At the DFT (LDA) level, Fe2Co3Ni (space group P3m1) (+3% biaxial strain in the (11-20) plane, other dimensions held) shows a net moment of 1.8 μB per atom. At the PET-OMat-S (machine-learned potential) level, HfO$_8$V$_2$W (space group Cmmm, no. 65) shows a volume of 12 Å³ per atom. At the DFT (LDA) level, As$_2$Ge$_2$O$_5$ (space group P-3m1, no. 164) (remark: doubtful: it includes the strain energy of another functional's geometry) shows an energy of formation of -0.9 eV per atom. At the DFT (r2SCAN) level, orthorhombic divanadium pentoxide (space group Pmmn, no. 59) (under biaxial strain of -1.5% in the (100) plane) shows a hole mass (harmonic mean over directions) of 2.260 m_e, an energy relative to the unstrained cell of 2.760 meV/atom and a mean in-plane stress, positive in tension of -2.120 GPa.